Formula & Space group & Functional & V/N [Å³ per atom] \\
\hline
Au₃Rb₃P₂ & R-3m & PBE & 31 \\